monoclinic Li(C2H3N)(BF4) (P21/c) by r²SCAN => total magnetic moment per atom 0.00 Bohr magnetons per atom
BiNiTe (P213) by r2SCAN+rVV10 => total magnetic moment per atom 0.00 Bohr magnetons per atom
Sr2Cu2ZrS5 (C2/m) by r²SCAN => lattice thermal conductivity along the most conductive direction at 300 K (BTE, r2SCAN) 3.04 W/(m·K)
monoclinic ordered Sc0.125Ga0.875N (Cm) by r²SCAN => bulk modulus K 187 GPa